Relaxed structures from a DFT study of interstitial O at the C core of the basal 90° Shockley partial in SiC (P63mc)

They can include metastable forms and reference structures, such as a clean host or a free molecule. Learned potentials proposed many of the starting structures, and made any amorphous part.

The defect in the dipole's cell (C448OSi448, charge +1, net moment 1 μB), relaxed in r2SCAN:
897
Lattice="19.5527 -20.1928 -1.5565 17.7566 20.1928 1.5522 0 0 12.3107" pbc="T T T"
Si 8.997 -2.343 -0.174
C 17.577 -17.966 -0.018
Si 19.365 -17.341 -0.015
C 19.454 -15.449 -0.016
Si 15.938 -14.796 -0.014
Si 21.24 -14.822 -0.018
C 15.971 -12.906 -0.013
C 21.284 -12.921 -0.018
Si 14.207 -12.277 -0.011
Si 19.512 -12.287 -0.015
Si 24.853 -12.308 -0.024
C 14.207 -10.403 -0.01
C 19.522 -10.396 -0.012
C 24.867 -10.399 -0.017
Si 12.432 -9.794 -0.01
Si 17.745 -9.766 -0.01
Si 23.085 -9.755 -0.015
Si 28.434 -9.76 -0.019
C 12.416 -7.919 -0.013
C 17.724 -7.874 -0.008
C 23.078 -7.845 -0.01
C 28.443 -7.832 -0.011
Si 8.883 -7.345 -0.022
Si 14.177 -7.287 -0.007
Si 19.493 -7.241 -0.008
Si 24.859 -7.198 -0.01
Si 30.235 -7.205 -0.019
C 8.889 -5.484 -0.041
C 14.136 -5.408 -0.003
C 19.44 -5.351 -0.006
C 24.831 -5.286 -0.004
C 30.261 -5.289 -0.022
Si 10.65 -4.883 -0.012
Si 5.404 -4.816 -0.021
Si 15.882 -4.751 -0.003
Si 21.205 -4.706 -0.008
Si 32.08 -4.69 -0.013
Si 26.62 -4.618 0.03
C 10.658 -3.048 -0.007
C 5.485 -2.93 -0.021
C 15.781 -2.86 0.004
C 21.089 -2.811 -0.01
C 32.162 -2.784 -0.019
Si 14 -2.26 0.007
Si 3.774 -2.241 0
Si 19.271 -2.198 -0.003
Si 24.643 -2.115 0.012
Si 30.374 -2.108 -0.03
C 13.797 -0.372 0.031
C 3.993 -0.343 0.03
C 19.059 -0.313 0
C 36.005 -0.304 -0.01
Si 5.807 0.264 0.039
C 26.564 -2.684 0.091
Si 12.017 0.217 0.055
Si 27.169 0.538 0.37
Si 9.456 0.312 0.923
C 8.097 -2.951 1.43
Si 25.079 0.535 1.404
C 8.996 2.151 1.374
C 20.228 -17.98 1.527
Si 22.033 -17.36 1.527
C 22.118 -15.466 1.522
C 16.806 -15.433 1.524
Si 18.582 -14.808 1.522
Si 23.916 -14.848 1.513
C 13.326 -12.883 1.528
C 18.624 -12.912 1.523
C 23.954 -12.939 1.516
Si 16.857 -12.282 1.525
Si 22.178 -12.294 1.521
C 11.55 -10.41 1.53
C 16.862 -10.399 1.527
C 22.192 -10.395 1.524
C 27.541 -10.41 1.519
Si 9.774 -9.808 1.529
Si 15.087 -9.779 1.529
Si 20.41 -9.762 1.527
Si 25.761 -9.754 1.522
C 9.767 -7.939 1.52
C 15.066 -7.895 1.531
C 20.394 -7.862 1.53
C 25.763 -7.833 1.528
Si 11.536 -7.333 1.53
Si 16.828 -7.258 1.532
Si 22.17 -7.226 1.529
Si 27.55 -7.187 1.533
C 11.517 -5.47 1.533
C 6.266 -5.438 1.522
C 16.776 -5.372 1.536
C 22.121 -5.331 1.532
C 27.558 -5.268 1.545
Si 8.037 -4.856 1.48
Si 13.25 -4.79 1.534
Si 18.531 -4.727 1.534
Si 23.894 -4.676 1.533
Si 29.385 -4.656 1.531
C 2.888 -2.869 1.54
C 13.168 -2.895 1.544
C 18.416 -2.833 1.536
C 23.777 -2.781 1.536
C 29.454 -2.759 1.532
Si 6.345 -2.367 1.521
Si 11.396 -2.316 1.526
Si 16.616 -2.218 1.545
Si 21.942 -2.175 1.534
Si 33.114 -2.174 1.525
C 1.334 -0.318 1.545
C 21.694 -0.292 1.531
C 33.357 -0.281 1.498
Si 19.897 0.328 1.542
Si 35.156 0.336 1.52
Si 29.924 0.394 1.523
C 3.347 2.193 1.54
C 14.383 2.175 1.548
C 19.726 2.221 1.542
Si 5.169 2.804 1.527
Si 10.773 2.788 1.508
Si 16.158 2.822 1.545
Si 21.471 2.866 1.54
Si 31.856 2.894 1.542
C 5.247 4.699 1.526
C 10.699 4.677 1.525
C 16.069 4.712 1.541
C 21.397 4.75 1.546
C 31.92 4.78 1.542
Si 7.055 5.309 1.503
Si 12.479 5.326 1.536
Si 17.84 5.355 1.542
Si 28.426 5.458 1.548
C 7.079 7.228 1.524
C 12.448 7.231 1.538
C 17.799 7.251 1.543
C 23.119 7.284 1.549
C 28.426 7.323 1.545
Si 10.657 7.856 1.534
Si 16.014 7.87 1.542
Si 21.343 7.888 1.546
C 10.659 9.772 1.539
C 16.008 9.764 1.543
C 21.33 9.768 1.545
C 26.644 9.779 1.544
Si 14.23 10.403 1.542
Si 19.558 10.396 1.544
Si 24.869 10.385 1.544
C 14.252 12.308 1.545
C 19.573 12.287 1.545
C 24.868 12.257 1.541
Si 16.04 12.929 1.545
Si 21.347 12.898 1.543
C 16.095 14.823 1.548
C 21.388 14.781 1.544
Si 17.889 15.449 1.548
Si 16.252 17.994 1.549
Si 27.661 -2.093 1.606
C 6.576 -0.481 1.618
C 11.098 -0.426 1.565
C 16.393 -0.332 1.562
Si 3.131 0.305 1.553
Si 14.574 0.283 1.587
C 30.082 2.288 1.557
C 24.911 2.387 1.552
Si 26.662 2.991 1.602
C 26.665 4.847 1.574
Si 23.148 5.404 1.552
Si 26.651 7.916 1.551
C 18.003 17.346 1.552
C 28.155 -0.239 1.737
C 8.001 -0.311 1.782
C 8.887 -5.471 3.041
Si 8.886 -2.521 3.03
Si 24.684 -2.119 3.044
C 24.411 -0.237 3.001
C 30.818 -0.249 3.013
Si 22.556 0.36 3.049
Si 32.56 0.36 3.049
C 6.067 2.134 3.048
Si 7.941 2.706 2.954
C 7.96 4.628 3.02
C 17.572 -17.965 3.061
Si 19.361 -17.34 3.063
C 19.451 -15.448 3.061
Si 15.948 -14.782 3.064
Si 21.238 -14.821 3.059
C 15.978 -12.898 3.065
C 21.282 -12.92 3.059
Si 14.209 -12.279 3.068
Si 19.51 -12.287 3.063
Si 24.855 -12.311 3.052
C 14.209 -10.406 3.069
C 19.522 -10.396 3.066
C 24.869 -10.4 3.06
Si 12.435 -9.799 3.068
Si 17.743 -9.768 3.067
Si 23.086 -9.756 3.063
Si 28.434 -9.759 3.061
C 12.422 -7.929 3.066
C 17.722 -7.875 3.07
C 23.078 -7.846 3.067
C 28.443 -7.832 3.072
Si 8.886 -7.343 3.055
Si 14.178 -7.287 3.068
Si 19.492 -7.242 3.069
Si 24.86 -7.199 3.067
Si 30.235 -7.206 3.074
C 14.137 -5.408 3.07
C 19.438 -5.353 3.072
C 24.833 -5.289 3.068
C 30.263 -5.29 3.082
Si 10.65 -4.869 3.067
Si 5.409 -4.818 3.073
Si 15.879 -4.748 3.074
Si 21.203 -4.708 3.07
Si 32.087 -4.697 3.073
Si 26.623 -4.62 3.074
C 10.629 -2.981 3.082
C 5.498 -2.932 3.081
C 15.771 -2.854 3.08
C 21.082 -2.816 3.071
C 32.182 -2.803 3.076
C 26.572 -2.688 3.078
Si 13.981 -2.25 3.09
Si 3.776 -2.248 3.081
Si 19.267 -2.199 3.075
Si 30.411 -2.112 3.068
O 8.622 -0.766 3.054
C 13.676 -0.369 3.136
C 3.963 -0.35 3.1
C 19.047 -0.315 3.074
C 35.996 -0.303 3.071
Si 0.494 0.322 3.087
Si 5.737 0.263 3.129
Si 17.25 0.311 3.087
C 11.659 2.119 3.078
C 17.072 2.204 3.081
C 22.355 2.247 3.081
C 32.709 2.255 3.074
C 27.526 2.377 3.148
Si 13.458 2.781 3.087
Si 18.828 2.844 3.079
Si 24.071 2.93 3.102
Si 34.482 2.871 3.072
Si 29.276 2.999 3.092
C 13.379 4.679 3.078
C 18.742 4.731 3.081
C 24.031 4.802 3.102
C 29.3 4.851 3.083
Si 9.763 5.281 3.06
Si 15.161 5.335 3.081
Si 20.502 5.374 3.083
Si 25.783 5.445 3.108
Si 31.069 5.436 3.081
C 9.759 7.206 3.072
C 15.123 7.238 3.081
C 20.464 7.263 3.083
C 25.77 7.313 3.093
Si 7.979 7.864 3.065
Si 13.336 7.863 3.08
Si 18.684 7.878 3.082
Si 23.995 7.904 3.088
Si 29.311 7.917 3.084
C 13.333 9.767 3.082
C 18.673 9.766 3.082
C 23.985 9.773 3.083
Si 11.554 10.42 3.079
Si 16.899 10.399 3.082
Si 22.213 10.393 3.083
C 11.569 12.343 3.083
C 16.919 12.297 3.084
C 22.222 12.277 3.083
Si 18.699 12.917 3.084
Si 23.995 12.874 3.079
Si 13.367 12.951 3.083
C 18.754 14.808 3.086
C 13.412 14.851 3.084
Si 20.537 15.427 3.085
Si 15.22 15.466 3.086
C 15.327 17.365 3.086
Si 18.905 17.979 3.092
Si 11.786 0.218 3.172
Si 27.874 0.564 3.442
Si 8.351 0.196 4.52
Si 29.968 0.54 4.471
C 8.797 2.035 4.489
C 20.227 -17.978 4.599
Si 22.031 -17.356 4.601
C 22.117 -15.463 4.595
C 16.803 -15.435 4.602
Si 18.581 -14.809 4.602
Si 23.915 -14.846 4.588
C 13.323 -12.89 4.607
C 18.623 -12.913 4.602
C 23.953 -12.938 4.59
Si 16.857 -12.282 4.605
Si 22.177 -12.293 4.597
C 11.552 -10.411 4.608
C 16.861 -10.398 4.607
C 22.192 -10.394 4.602
C 27.54 -10.411 4.596
Si 9.775 -9.812 4.604
Si 15.087 -9.777 4.607
Si 20.41 -9.761 4.604
Si 25.762 -9.753 4.599
C 9.769 -7.946 4.593
C 15.065 -7.892 4.609
C 20.395 -7.86 4.607
C 25.762 -7.83 4.606
Si 11.537 -7.337 4.601
Si 16.828 -7.258 4.609
Si 22.172 -7.223 4.606
Si 27.545 -7.178 4.611
C 6.256 -5.467 4.606
C 11.521 -5.474 4.602
C 16.775 -5.372 4.612
C 22.128 -5.325 4.608
C 27.535 -5.244 4.624
Si 8.021 -4.9 4.594
Si 13.26 -4.805 4.615
Si 18.53 -4.727 4.611
Si 23.906 -4.669 4.606
Si 29.339 -4.605 4.607
C 8.061 -3.038 4.566
C 2.889 -2.866 4.62
C 13.195 -2.922 4.627
C 18.413 -2.834 4.614
C 23.811 -2.766 4.598
C 29.337 -2.631 4.604
Si 6.376 -2.308 4.62
Si 16.615 -2.218 4.619
Si 21.953 -2.172 4.603
Si 33.125 -2.175 4.607
C 1.354 -0.317 4.634
C 16.401 -0.332 4.622
C 21.695 -0.293 4.58
C 33.358 -0.283 4.604
Si 14.59 0.285 4.637
Si 19.895 0.328 4.601
Si 35.153 0.337 4.613
Si 25.119 0.387 4.6
C 3.365 2.189 4.624
C 14.398 2.178 4.62
C 19.721 2.22 4.616
C 24.958 2.285 4.633
C 30.14 2.391 4.62
Si 10.699 2.68 4.598
Si 5.197 2.788 4.616
Si 16.165 2.824 4.62
Si 21.464 2.866 4.617
Si 31.89 2.936 4.615
C 10.654 4.611 4.606
C 5.256 4.687 4.606
C 16.073 4.713 4.619
C 21.394 4.752 4.621
C 26.662 4.834 4.65
C 31.94 4.808 4.617
Si 7.064 5.292 4.579
Si 12.456 5.295 4.614
Si 17.843 5.356 4.62
Si 23.141 5.417 4.628
Si 28.426 5.447 4.632
C 7.082 7.218 4.598
C 12.436 7.213 4.615
C 17.8 7.251 4.621
C 23.115 7.292 4.626
C 28.426 7.316 4.625
Si 10.654 7.855 4.611
Si 16.016 7.871 4.619
Si 21.34 7.891 4.623
Si 26.652 7.914 4.629
C 10.659 9.771 4.616
C 16.008 9.765 4.62
C 21.329 9.769 4.621
C 26.645 9.776 4.621
Si 14.231 10.405 4.619
Si 19.558 10.397 4.621
Si 24.87 10.384 4.621
C 14.252 12.311 4.621
C 19.573 12.288 4.622
C 24.87 12.259 4.617
Si 16.04 12.93 4.622
Si 21.347 12.898 4.622
C 16.095 14.825 4.624
C 21.391 14.782 4.624
Si 17.889 15.45 4.625
C 18.002 17.349 4.63
Si 16.249 17.994 4.627
Si 11.435 -2.378 4.658
Si 27.38 -2.064 4.673
C 6.591 -0.396 4.67
Si 3.165 0.3 4.657
Si 26.668 2.973 4.676
C 26.894 -0.233 4.798
C 11.014 -0.548 4.86
C 9.493 -0.586 5.64
Si 8.986 -2.415 6.041
C 17.576 -17.965 6.136
Si 19.364 -17.34 6.138
C 19.453 -15.448 6.139
Si 15.938 -14.796 6.142
Si 21.239 -14.82 6.136
C 15.971 -12.906 6.143
C 21.283 -12.92 6.137
Si 14.207 -12.278 6.144
Si 19.512 -12.287 6.14
Si 24.852 -12.307 6.129
C 14.207 -10.404 6.146
C 19.522 -10.396 6.143
C 24.867 -10.398 6.137
Si 12.433 -9.797 6.148
Si 17.744 -9.766 6.145
Si 23.085 -9.754 6.141
Si 28.434 -9.76 6.136
C 12.417 -7.923 6.147
C 17.723 -7.874 6.147
C 23.078 -7.845 6.145
C 28.443 -7.832 6.144
Si 8.887 -7.367 6.135
Si 19.493 -7.241 6.146
Si 24.859 -7.197 6.145
Si 30.235 -7.205 6.136
C 8.897 -5.517 6.119
C 19.439 -5.351 6.149
C 30.261 -5.289 6.133
Si 5.405 -4.818 6.143
Si 21.205 -4.706 6.146
Si 32.08 -4.69 6.142
C 5.49 -2.927 6.141
C 21.089 -2.811 6.144
C 32.162 -2.784 6.136
Si 19.271 -2.198 6.15
Si 30.373 -2.108 6.125
C 24.234 -0.261 6.104
C 36.007 -0.304 6.144
C 30.64 -0.216 6.077
Si 22.491 0.351 6.129
Si 32.492 0.371 6.121
C 11.693 2.116 6.14
Si 7.947 2.721 6.094
C 7.96 4.636 6.115
Si 9.762 5.282 6.14
C 9.759 7.207 6.148
Si 7.979 7.864 6.141
Si 14.177 -7.288 6.15
C 14.137 -5.41 6.156
C 24.831 -5.286 6.151
Si 10.655 -4.905 6.155
Si 15.883 -4.751 6.154
Si 26.62 -4.618 6.185
C 10.665 -3.073 6.17
C 15.782 -2.859 6.161
C 26.564 -2.684 6.246
Si 14.003 -2.257 6.169
Si 3.784 -2.241 6.165
Si 24.643 -2.115 6.167
C 13.789 -0.369 6.185
C 4.046 -0.347 6.214
C 19.058 -0.313 6.151
Si 12 0.225 6.235
Si 0.491 0.323 6.16
Si 17.245 0.31 6.163
C 6.094 2.139 6.173
C 17.07 2.203 6.161
C 22.346 2.246 6.152
C 32.696 2.256 6.152
C 27.514 2.354 6.227
Si 13.473 2.794 6.152
Si 18.828 2.841 6.158
Si 24.066 2.934 6.155
Si 29.267 2.946 6.175
Si 34.477 2.868 6.154
C 13.384 4.686 6.154
C 18.742 4.729 6.159
C 24.028 4.804 6.16
C 29.293 4.82 6.169
Si 15.164 5.339 6.156
Si 20.502 5.373 6.161
Si 25.783 5.442 6.182
Si 31.063 5.424 6.159
C 15.125 7.239 6.157
C 20.464 7.263 6.161
C 25.77 7.311 6.17
Si 13.336 7.86 6.154
Si 18.684 7.878 6.16
Si 23.995 7.903 6.165
Si 29.311 7.918 6.162
C 13.335 9.764 6.156
C 18.673 9.766 6.16
C 23.985 9.771 6.16
Si 11.556 10.415 6.156
Si 16.899 10.399 6.16
Si 22.211 10.388 6.161
C 11.575 12.331 6.161
C 16.919 12.298 6.161
C 22.217 12.269 6.16
Si 13.369 12.948 6.162
Si 18.699 12.917 6.161
Si 23.989 12.858 6.159
C 13.417 14.847 6.166
C 18.753 14.809 6.163
Si 20.536 15.428 6.165
Si 15.223 15.465 6.164
C 15.333 17.363 6.166
Si 18.907 17.979 6.172
Si 5.905 0.246 6.271
Si 27.169 0.538 6.526
Si 9.436 0.203 7.414
Si 8.029 -4.891 7.637
C 8.068 -3.041 7.556
Si 25.079 0.535 7.559
C 8.974 2.094 7.566
C 20.225 -17.979 7.679
Si 22.029 -17.357 7.678
C 22.116 -15.463 7.675
C 16.806 -15.433 7.679
Si 18.582 -14.808 7.677
Si 23.914 -14.844 7.666
C 13.327 -12.884 7.684
C 18.624 -12.912 7.679
C 23.953 -12.936 7.669
Si 16.857 -12.282 7.681
Si 22.177 -12.292 7.675
C 11.551 -10.413 7.687
C 16.862 -10.399 7.683
C 22.192 -10.393 7.679
C 27.54 -10.408 7.674
Si 9.775 -9.812 7.687
Si 15.087 -9.78 7.685
Si 20.409 -9.761 7.682
Si 25.761 -9.753 7.677
C 9.769 -7.947 7.681
C 15.067 -7.896 7.686
C 20.393 -7.862 7.685
C 25.763 -7.832 7.683
Si 11.536 -7.334 7.693
Si 16.829 -7.259 7.687
Si 22.169 -7.225 7.684
Si 27.55 -7.187 7.688
C 6.256 -5.459 7.679
C 11.517 -5.471 7.7
C 16.778 -5.373 7.691
C 22.121 -5.331 7.686
C 27.558 -5.268 7.701
Si 13.251 -4.793 7.695
Si 18.533 -4.727 7.689
Si 23.894 -4.676 7.688
Si 29.385 -4.656 7.686
C 2.886 -2.872 7.694
C 13.179 -2.901 7.707
C 18.42 -2.834 7.691
C 23.777 -2.781 7.691
C 29.454 -2.759 7.687
Si 6.369 -2.363 7.687
Si 11.413 -2.316 7.701
Si 16.622 -2.218 7.699
Si 21.941 -2.175 7.688
Si 33.114 -2.174 7.679
C 1.338 -0.317 7.698
C 16.402 -0.332 7.712
C 21.694 -0.293 7.685
C 33.356 -0.281 7.652
Si 3.14 0.304 7.712
Si 14.588 0.285 7.736
Si 19.896 0.328 7.695
Si 35.154 0.336 7.673
Si 29.924 0.394 7.678
C 3.348 2.195 7.695
C 14.387 2.177 7.703
C 19.726 2.22 7.697
C 30.082 2.288 7.713
C 24.91 2.387 7.707
Si 5.172 2.802 7.688
Si 10.761 2.762 7.668
Si 16.16 2.823 7.7
Si 21.47 2.865 7.695
Si 31.856 2.893 7.697
C 5.246 4.699 7.68
C 10.69 4.66 7.682
C 16.07 4.713 7.697
C 21.397 4.75 7.701
C 26.665 4.847 7.73
C 31.921 4.779 7.697
Si 7.053 5.312 7.654
Si 12.474 5.318 7.692
Si 17.841 5.356 7.697
Si 23.148 5.404 7.707
Si 28.426 5.457 7.704
C 7.078 7.23 7.674
C 12.445 7.226 7.694
C 17.799 7.251 7.698
C 23.119 7.284 7.704
C 28.427 7.322 7.7
Si 10.656 7.855 7.689
Si 16.015 7.87 7.697
Si 21.343 7.887 7.701
Si 26.652 7.914 7.706
C 10.659 9.771 7.694
C 16.008 9.765 7.698
C 21.329 9.765 7.699
C 26.645 9.777 7.699
Si 14.23 10.402 7.697
Si 19.558 10.395 7.699
Si 24.868 10.379 7.7
C 24.867 12.249 7.697
C 14.252 12.308 7.7
C 19.572 12.287 7.7
Si 16.04 12.929 7.701
Si 21.346 12.896 7.7
C 16.095 14.823 7.703
C 21.389 14.78 7.7
Si 17.889 15.448 7.704
C 18.002 17.345 7.707
Si 16.252 17.994 7.704
Si 27.661 -2.093 7.762
C 11.183 -0.424 7.769
Si 26.662 2.991 7.757
C 6.74 -0.525 7.893
C 28.155 -0.239 7.892
C 8.259 -0.529 8.62
Si 8.809 -2.357 9.088
Si 7.934 2.735 9.114
C 17.572 -17.965 9.216
Si 19.361 -17.34 9.217
C 19.451 -15.448 9.217
Si 15.949 -14.783 9.22
Si 21.238 -14.82 9.214
C 15.978 -12.898 9.221
C 21.283 -12.919 9.215
Si 14.209 -12.279 9.224
Si 19.511 -12.287 9.218
Si 24.853 -12.307 9.207
C 14.209 -10.406 9.225
C 19.522 -10.396 9.221
C 24.867 -10.397 9.215
Si 12.435 -9.799 9.225
Si 17.744 -9.768 9.223
Si 23.085 -9.754 9.218
Si 28.433 -9.759 9.217
C 12.422 -7.929 9.225
C 17.723 -7.875 9.226
C 23.078 -7.845 9.222
C 28.442 -7.831 9.227
Si 8.884 -7.344 9.214
Si 14.179 -7.289 9.225
Si 19.492 -7.242 9.225
Si 24.86 -7.199 9.222
Si 30.235 -7.206 9.229
C 8.881 -5.48 9.197
C 14.141 -5.411 9.227
C 19.439 -5.353 9.228
C 24.833 -5.289 9.224
C 30.263 -5.29 9.238
Si 5.406 -4.821 9.226
Si 10.622 -4.837 9.217
Si 15.883 -4.75 9.23
Si 21.203 -4.708 9.226
Si 32.087 -4.697 9.228
Si 26.623 -4.621 9.23
C 5.493 -2.94 9.232
C 10.576 -2.94 9.223
C 15.783 -2.856 9.236
C 21.084 -2.816 9.227
C 32.182 -2.803 9.232
C 26.572 -2.688 9.233
Si 13.999 -2.25 9.245
Si 3.778 -2.249 9.232
Si 19.27 -2.2 9.231
Si 24.684 -2.119 9.199
Si 30.411 -2.112 9.224
C 19.05 -0.316 9.229
C 35.991 -0.303 9.222
C 24.41 -0.237 9.156
C 30.818 -0.25 9.168
Si 0.487 0.322 9.236
Si 17.255 0.311 9.241
Si 22.555 0.36 9.205
Si 32.56 0.36 9.204
C 6.062 2.134 9.207
C 11.672 2.121 9.237
C 17.073 2.204 9.237
C 22.354 2.247 9.237
C 32.709 2.255 9.229
Si 13.462 2.787 9.242
Si 18.829 2.844 9.234
Si 34.482 2.871 9.227
Si 29.276 2.998 9.248
C 7.952 4.65 9.171
C 13.381 4.683 9.234
C 18.743 4.731 9.236
C 29.3 4.851 9.238
Si 9.759 5.284 9.214
Si 15.162 5.337 9.236
Si 20.502 5.374 9.238
Si 31.07 5.435 9.236
C 9.759 7.209 9.226
C 15.124 7.239 9.236
C 20.464 7.263 9.239
C 25.77 7.312 9.249
Si 7.978 7.867 9.218
Si 13.335 7.862 9.235
Si 18.685 7.878 9.237
Si 23.995 7.903 9.244
Si 29.311 7.916 9.24
C 13.333 9.767 9.236
C 18.673 9.765 9.238
C 23.984 9.77 9.239
Si 11.554 10.42 9.234
Si 16.899 10.399 9.237
Si 22.211 10.388 9.239
C 11.569 12.343 9.238
C 16.919 12.297 9.239
C 22.217 12.27 9.238
Si 18.699 12.916 9.239
Si 23.989 12.863 9.235
Si 13.366 12.951 9.237
C 18.752 14.807 9.241
C 13.411 14.851 9.239
Si 20.535 15.425 9.241
Si 15.22 15.466 9.24
C 15.326 17.365 9.24
Si 18.906 17.978 9.246
C 13.73 -0.366 9.294
C 3.963 -0.35 9.252
Si 5.755 0.243 9.279
Si 11.873 0.222 9.337
C 27.526 2.377 9.304
Si 24.071 2.93 9.257
C 24.031 4.802 9.257
Si 25.783 5.445 9.264
Si 27.874 0.564 9.598
Si 8.325 0.231 10.398
Si 29.968 0.54 10.627
C 8.785 2.095 10.64
Si 23.915 -14.844 10.743
C 23.954 -12.936 10.746
C 11.513 -5.458 10.749
Si 8.021 -4.86 10.729
C 8.058 -2.993 10.684
C 21.695 -0.293 10.736
Si 10.687 2.691 10.743
Si 7.057 5.307 10.731
C 20.226 -17.979 10.755
Si 22.029 -17.356 10.754
C 22.117 -15.463 10.751
C 16.804 -15.435 10.758
Si 18.582 -14.809 10.758
C 13.323 -12.89 10.763
C 18.624 -12.913 10.758
Si 16.857 -12.282 10.761
Si 22.177 -12.293 10.753
C 11.55 -10.41 10.763
C 16.862 -10.399 10.763
C 22.192 -10.394 10.757
C 27.539 -10.41 10.752
Si 9.774 -9.807 10.762
Si 15.087 -9.777 10.763
Si 20.41 -9.761 10.76
Si 25.761 -9.752 10.755
C 9.767 -7.939 10.753
C 15.067 -7.893 10.765
C 20.395 -7.86 10.763
C 25.762 -7.83 10.761
Si 11.533 -7.325 10.754
Si 16.829 -7.258 10.765
Si 22.172 -7.222 10.762
Si 27.545 -7.178 10.766
C 6.26 -5.459 10.758
C 16.777 -5.373 10.768
C 22.128 -5.325 10.764
C 27.535 -5.244 10.779
Si 13.258 -4.804 10.764
Si 18.532 -4.728 10.767
Si 23.906 -4.668 10.762
Si 29.339 -4.605 10.763
C 2.884 -2.868 10.771
C 13.197 -2.925 10.771
C 18.417 -2.835 10.77
C 23.811 -2.766 10.754
C 29.337 -2.631 10.759
Si 11.439 -2.371 10.777
Si 6.371 -2.296 10.764
Si 16.621 -2.219 10.776
Si 21.953 -2.173 10.759
Si 33.125 -2.175 10.762
Si 27.38 -2.064 10.828
C 6.585 -0.398 10.827
C 1.337 -0.317 10.779
C 16.415 -0.333 10.783
C 33.357 -0.283 10.759
Si 3.139 0.303 10.793
Si 14.613 0.287 10.797
Si 19.895 0.328 10.758
Si 35.153 0.337 10.767
Si 25.119 0.387 10.755
C 3.356 2.192 10.774
C 14.403 2.179 10.777
C 19.721 2.22 10.772
C 24.957 2.285 10.788
C 30.14 2.39 10.776
Si 5.187 2.796 10.761
Si 16.168 2.826 10.776
Si 21.464 2.865 10.773
Si 31.89 2.936 10.771
Si 26.668 2.973 10.831
C 10.655 4.621 10.76
C 5.251 4.695 10.758
C 16.075 4.714 10.774
C 21.394 4.752 10.777
C 26.662 4.834 10.806
C 31.94 4.808 10.773
Si 12.456 5.298 10.768
Si 17.844 5.357 10.775
Si 23.141 5.417 10.784
Si 28.426 5.446 10.787
C 7.079 7.228 10.753
C 12.437 7.216 10.771
C 17.801 7.252 10.776
C 23.115 7.292 10.782
C 28.426 7.315 10.781
Si 10.654 7.858 10.766
Si 16.016 7.871 10.774
Si 21.34 7.89 10.779
Si 26.652 7.913 10.786
C 10.658 9.773 10.771
C 16.008 9.765 10.775
C 21.328 9.768 10.778
C 26.645 9.775 10.778
Si 14.231 10.405 10.774
Si 19.557 10.396 10.777
Si 24.87 10.383 10.777
C 14.251 12.311 10.776
C 19.571 12.286 10.778
C 24.869 12.255 10.773
Si 16.04 12.93 10.777
Si 21.345 12.896 10.777
C 16.094 14.824 10.779
C 21.388 14.778 10.778
Si 17.888 15.449 10.78
C 18 17.348 10.783
Si 16.247 17.994 10.78
C 11.085 -0.534 10.942
C 26.893 -0.232 10.954
C 9.566 -0.525 11.522
C 30.64 -0.216 12.233
Si 7.937 2.749 12.217
C 24.234 -0.261 12.259
Si 0.488 0.323 12.314
Si 17.248 0.311 12.325
Si 22.491 0.351 12.285
Si 32.493 0.371 12.277
C 6.078 2.148 12.315
C 11.689 2.114 12.291
C 17.07 2.203 12.318
C 22.346 2.246 12.308
C 32.697 2.256 12.308
Si 13.473 2.794 12.305
Si 18.829 2.841 12.315
Si 24.066 2.934 12.31
Si 29.267 2.947 12.33
Si 34.478 2.867 12.31
C 7.952 4.657 12.269
C 13.384 4.687 12.308
C 18.742 4.729 12.315
C 24.028 4.804 12.315
C 29.293 4.82 12.324
Si 9.761 5.29 12.293
Si 15.164 5.339 12.31
Si 20.503 5.373 12.317
Si 25.783 5.443 12.338
Si 31.063 5.424 12.314
C 9.759 7.213 12.303
C 15.125 7.24 12.312
C 20.464 7.263 12.318
C 25.77 7.311 12.326
Si 7.978 7.866 12.297
Si 13.337 7.863 12.308
Si 18.684 7.878 12.316
Si 23.995 7.903 12.321
Si 29.311 7.918 12.317
C 13.335 9.766 12.311
C 18.673 9.765 12.316
C 23.985 9.772 12.317
Si 11.556 10.415 12.311
Si 16.899 10.399 12.315
Si 22.212 10.39 12.316
C 11.575 12.332 12.316
C 16.918 12.297 12.317
C 22.219 12.272 12.315
Si 13.369 12.948 12.318
Si 18.698 12.917 12.317
Si 23.992 12.865 12.312
C 13.417 14.847 12.321
C 18.752 14.808 12.318
Si 20.534 15.427 12.317
Si 15.223 15.465 12.319
C 15.333 17.363 12.321
Si 18.903 17.979 12.323
C 27.514 2.354 12.382
